Calculated properties

* ordered HgSe$_{0.5}$S$_{0.5}$ in P-4m2: AM05 V/N 27.5 A^3/atom
* (101) tetragonal SnF$_2$ surface, 8.6 Å thin film: GGA-PBEsol electron affinity 2.50 eV